Substitutional P on the Te site (PTe) (site 5 of 6) in Cd2MgTe3 [P3m1, No. 156] (substituted fraction x = 1/18) was studied in HSE06, where its computed maximum bandgap in the neighbourhood of the Fermi energy equals 1.862 eV and its computed HOMO-LUMO energy gap ΔEHL equals 0.000 eV. Within SevenNet-l3i5 (machine-learned potential), Pt4Ir3CoSi4 [I-42m, No. 121] is found to have an isotropic shear modulus μ (Hill approximation) of 32.07 GPa, an E_Hill of 91.76 GPa, a highest zone-center phonon frequency of the computed cell of 448.0 1/cm, a mixing enthalpy with respect to P4/nmm CoPtSi and P4/nmm IrPtSi of -7.654 meV/atom and a VRH Poisson's ratio of 0.431.